When Na2MgIn4 in I4/mmm is calculated with r2SCAN, the calculated density is 5.02 g cm⁻³, the crystal binding energy relative to isolated atoms is 2.11 eV/atom and the density of states at the Fermi level is 0.27 per eV per atom.